DFT results

| Compound | Space group | Theory | Remark | Maximum zone-center phonon frequency (no LO-TO splitting) [cm⁻¹] |
|---|---|---|---|---|
| CsCuZnTiSe4 | Ama2 | HSEsol | without LO-TO splitting | 377 |